Computed values

Within the study of doping limits (r2SCAN, against HSE06's band edges), tetragonal ordered Mg₀.₂₅Hg₀.₂₅Zn₀.₅S (I-42m) is found to have a depth of the n-type pinning level below the bottom of the conduction band of 0.29 eV, a p-type Fermi-level pinning energy above the valence-band maximum of 0.13 eV and a higher of the two doping limits, each measured into the gap from its band edge of 0.29 eV. Within the study of doping limits (r2SCAN, against HSE06's band edges), stannite-type Cu₂CdSnSe₄ is found to have a depth of the n-type pinning level below the bottom of the conduction band of -0.04 eV and a p-type Fermi-level pinning energy above the valence-band maximum of 0.16 eV. Within the study of doping limits (r2SCAN, against HSE06's band edges), monoclinic Ho₂HgO₄ (C2/m) is found to have a depth of the n-type pinning level below the bottom of the conduction band of 0.92 eV and a p-type Fermi-level pinning energy above the valence-band maximum of 1.03 eV. Within the study of doping limits (r2SCAN+rVV10, against HSE06's band edges), cubic AgBi₅S₈ (F-43m) is found to have a depth of the n-type pinning level below the bottom of the conduction band of 1.19 eV. triclinic Sr₅Mo₂N₇ (P-1) was studied in the study of doping limits (r2SCAN, against HSE06's band edges), where its depth of the n-type pinning level below the bottom of the conduction band equals -0.04 eV, its p-type Fermi-level pinning energy above the valence-band maximum equals -0.39 eV and its min(n-type doping limit below CBM, p-type doping limit above VBM) equals -0.39 eV. Within the study of doping limits (r2SCAN, against HSE06's band edges), Ba3Y2O6 (I4/mmm) is found to have a depth of the n-type pinning level below the bottom of the conduction band of 0.42 eV and a p-type Fermi-level pinning energy above the valence-band maximum of 0.80 eV. monoclinic Ag₂HgSe₂ (P2₁/c) was studied in the study of doping limits (r2SCAN+rVV10, against HSE06's band edges), where its depth of the n-type pinning level below the bottom of the conduction band equals -0.18 eV. tetragonal CuZn₂GaS₄ (I-42m) was studied in the study of doping limits (r2SCAN+rVV10, against HSE06's band edges), where its depth of the n-type pinning level below the bottom of the conduction band equals 0.908 eV and its p-type Fermi-level pinning energy above the valence-band maximum equals 0.35 eV. Within the study of doping limits (r2SCAN, against HSE06's band edges), Sr3Sc2O5Se (P4/mmm) is found to have a depth of the n-type pinning level below the bottom of the conduction band of 0.76 eV and a p-type Fermi-level pinning energy above the valence-band maximum of 0.15 eV. monoclinic Cu₂ZnSnTe₂Se₂ (C2) was studied in the study of doping limits (r2SCAN, against HSE06's band edges), where its depth of the n-type pinning level below the bottom of the conduction band equals 0.30 eV and its p-type Fermi-level pinning energy above the valence-band maximum equals -0.07 eV. Within the study of doping limits (r2SCAN+rVV10, against HSE06's band edges), monoclinic Ag₂CdSnSe₃S (Cm) is found to have a depth of the n-type pinning level below the bottom of the conduction band of 0.00 eV and a p-type Fermi-level pinning energy above the valence-band maximum of 0.24 eV. hexagonal Dy₃CuSnSe₇ (P6₃) was studied in the study of doping limits (r2SCAN+rVV10, against HSE06's band edges), where its depth of the n-type pinning level below the bottom of the conduction band equals 0.557 eV. Within the study of doping limits (r2SCAN, against HSE06's band edges), hexagonal InGaO₃ (P6₃/mmc) is found to have a depth of the n-type pinning level below the bottom of the conduction band of -1.59 eV, a p-type Fermi-level pinning energy above the valence-band maximum of 1.22 eV and a min(n-type doping limit below CBM, p-type doping limit above VBM) of -1.59 eV. Sb4Se3S3 (P21/m) was studied in the study of doping limits (r2SCAN+rVV10, against HSE06's band edges), where its depth of the n-type pinning level below the bottom of the conduction band equals 0.311 eV and its p-type Fermi-level pinning energy above the valence-band maximum equals 0.20 eV. orthorhombic SrNb₂O₄ (Pbcm) was studied in the study of doping limits (r2SCAN, against HSE06's band edges), where its depth of the n-type pinning level below the bottom of the conduction band equals 0.36 eV, its p-type Fermi-level pinning energy above the valence-band maximum equals -1.84 eV and its min(n-type doping limit below CBM, p-type doping limit above VBM) equals -1.84 eV. Within the study of doping limits (r2SCAN+rVV10, against HSE06's band edges), Ta3SeI7 (P63mc) is found to have a depth of the n-type pinning level below the bottom of the conduction band of -0.08 eV and a p-type Fermi-level pinning energy above the valence-band maximum of -0.02 eV. Within the study of doping limits (r2SCAN, against HSE06's band edges), MgGa2Te4 (I-4) is found to have a depth of the n-type pinning level below the bottom of the conduction band of 0.68 eV, a p-type Fermi-level pinning energy above the valence-band maximum of 0.67 eV and a min(n-type doping limit below CBM, p-type doping limit above VBM) of 0.67 eV. Within the study of doping limits (r2SCAN, against HSE06's band edges), double perovskite Ba₂InNbO₆ is found to have a depth of the n-type pinning level below the bottom of the conduction band of 1.21 eV and a p-type Fermi-level pinning energy above the valence-band maximum of 1.09 eV. monoclinic Y₃ONS₂ (C2/m) was studied in the study of doping limits (r2SCAN, against HSE06's band edges), where its depth of the n-type pinning level below the bottom of the conduction band equals 0.01 eV and its p-type Fermi-level pinning energy above the valence-band maximum equals 1.89 eV. Within the study of doping limits (r2SCAN+rVV10, against HSE06's band edges), orthorhombic Zn₂AlO₂N (Cmc2₁) is found to have a depth of the n-type pinning level below the bottom of the conduction band of 0.33 eV and a p-type Fermi-level pinning energy above the valence-band maximum of 1.89 eV. rhombohedral ordered Cd₀.₅Zn₀.₅Se₀.₅S₀.₅ (R3m) was studied in the study of doping limits (r2SCAN, against HSE06's band edges), where its depth of the n-type pinning level below the bottom of the conduction band equals -0.46 eV, its p-type Fermi-level pinning energy above the valence-band maximum equals -0.39 eV and its min(n-type doping limit below CBM, p-type doping limit above VBM) equals -0.46 eV. Within the study of doping limits (r2SCAN+rVV10, against HSE06's band edges), monoclinic Sm₂OSe₂ (P2₁/c) is found to have a depth of the n-type pinning level below the bottom of the conduction band of -0.19 eV and a p-type Fermi-level pinning energy above the valence-band maximum of 0.03 eV. Within the study of doping limits (r2SCAN, against HSE06's band edges), triclinic Ca₃Ga₃N₅ (P-1) is found to have a depth of the n-type pinning level below the bottom of the conduction band of 0.18 eV, a p-type Fermi-level pinning energy above the valence-band maximum of 0.91 eV and a min(n-type doping limit below CBM, p-type doping limit above VBM) of 0.18 eV. orthorhombic CuAlSnS₄ (Imma) was studied in the study of doping limits (r2SCAN+rVV10, against HSE06's band edges), where its depth of the n-type pinning level below the bottom of the conduction band equals -0.06 eV and its p-type Fermi-level pinning energy above the valence-band maximum equals 0.53 eV.